Calculated properties

| crystal | symmetry | case | functional | remark | result |
|---|---|---|---|---|---|
| single gas-phase pair of neutral I and Hf atoms | - | lowest electronic state found, positive when Hf carries the partial positive charge | scalar-relativistic r2SCAN | - | dipole moment (1.5 Å apart) 0.63 D; dipole moment (1.6 Å apart) 1.33 D; dipole moment (1.8 Å apart) 1.04 D; dipole moment (2 Å apart) 0.42 D; dipole moment (2.2 Å apart) 0.01 D; dipole moment (2.4 Å apart) 0.06 D |
| bare rutile TiO2(110) | - | ordered monolayer of the phosphonic acid C12H27O3P (R-PO(OH)2 → RPO3H* + H*, R = dodecyl, H* on a surface anion), packing density 5.23 molecules/nm², 2 per supercell | optB88-vdW on rev-vdW-DF2 geometries | this kind of calculation missed its lab check; sensitive to the slab's thickness; such changes were mostly too negative; not every molecule is bonded to the surface; protons moved, so the layer isn't quite the equation's product | change in work function on coating (the step in the vacuum level, with no band bending) -1.59 eV |
| the reaction Al(C2H5)2Cl* → Al(C2H5)2* + Cl* on Al/Co-terminated CoAl(110) | - | - | rev-vdW-DF2 | - | Al-Cl distance in the transition state (breaking bond) 2.50 Å; magnitude of the transition state's imaginary frequency (rigid slab) 16 cm-1; net Bader charge on the adsorbate in the transition state -0.07 e; zero-point correction to the forward barrier 0.03 eV |
| wurtzite GaN | P63mc | Ge on Ga's site next to Li on Ga's site, charge -1, Cs symmetry, local vibrational mode: the 4th highest of 8, mainly a stretch of N-Li, in a phonon gap | r²SCAN | its lab check passed, but had no case like this | isotope shift of the harmonic wavenumber (⁶Li in place of ⁷Li at the defect's Li) 11.2 cm-1; isotope shift of the harmonic wavenumber (¹⁵N in place of ¹⁴N at an N 2.02 Å from the defect's Li) -5.6 cm-1 |